Calculated properties

Zr2SeTe3 (space group #6) / r2SCAN+D3(BJ) / bulk modulus B 27 GPa
In3GaPSb3 (space group #8) / PBEsol / bulk modulus B 49 GPa
Y3Au5 (space group #189) / r2SCAN / bulk modulus B 100 GPa
NaAg3ZrS4 (space group #215) / MACE-MPA-0 (machine-learned potential) / bulk modulus B 32 GPa
Cu3Sc2InO6 (space group #12) / PBEsol / bulk modulus B 142 GPa
Ti3Rh6FeCo2 (space group #12) / r2SCAN (remark: not the ground state; doubtful: it relaxed to a cell whose proportions differ from the given one's by over 8%) / bulk modulus B 215 GPa
Mg2CdZnSe4 (space group #8) / MACE-MPA-0 (machine-learned potential) / bulk modulus B 46 GPa
CdSnBeSe3 (space group #11) / PET-OMat-S (machine-learned potential) / bulk modulus B 25 GPa